Computed values

Compound, Case, Theory, Remark, Result
near-interface H interstitial in the o-HfO2(100)/a-Al2O3 stack, "1.5 Å into the orthorhombic HfO2 from interface 1, bonded to 1 Hf + 1 O at charge +1, bonded to 2 Hf at charge -1", HISS, one site in one model; the same calculation in HSE06 missed its lab check, (+1/-1) charge transition level above the VBM of orthorhombic HfO2 4.67 eV
V_O near the orthorhombic HfO2(100)/amorphous SiO2 interface, "layer: amorphous SiO2, distance from interface 1: 1.9 Å, bonded atoms: 2 Si", DFT (r2SCAN), one site in one model; a metastable level in HSE06; the defect moves or rebonds away from this site; not converged with the cell's size; the same calculation in HSE06 missed its lab check, (+2/+1) charge transition level above the VBM of orthorhombic HfO2 3.05 eV